rhombohedral TiZrPb2O6 in R3m, substitutional As on the Zr site (AsZr), Δμi = 0 for all elements, relative to the elemental phases by rev-vdW-DF2 with HSE06 band edges (remark: not checked against measurements) -> formation energy (EF = Eg/2) 7.10 eV, stable charge state q at midgap EF 1 e
rutile SnO2 in P42/mnm, Ru on Sn's site, with the pure elements as reservoirs by HSE06 (remark: a hybrid suits this metal reservoir poorly; not checked against measurements) -> formation energy (EF = Eg/2) 2.06 eV, stable charge state q at midgap EF 0.00 e, defect formation energy of the +1 charge state for EF at the valence band edge 0.72 eV, defect formation energy of the 0 charge state for EF at the valence band edge 2.06 eV
monoclinic HfO2 in P21/c, interstitial Ti, with the pure elements as reservoirs by HSE06 (remark: a lower state may be missing; a hybrid suits this metal reservoir poorly; not checked against measurements) -> formation energy (EF = Eg/2) 0.12 eV, stable charge state q at midgap EF 3 e, defect formation energy of the +4 charge state for EF at the valence band edge -10.59 eV, defect formation energy of the +3 charge state for EF at the valence band edge -8.41 eV, defect formation energy of the +2 charge state for EF at the valence band edge -5.16 eV, defect formation energy of the +1 charge state for EF at the valence band edge -1.04 eV
tetragonal ordered Ge0.25Si0.75 in P-4m2, substitutional S on the Ge site (SGe), atomically ordered alloy, each species in equilibrium with its pure elemental phase by rev-vdW-DF2 with HSE06 band edges (remark: not checked against measurements) -> formation energy (EF = Eg/2) 0.97 eV, stable charge state q at midgap EF 1 e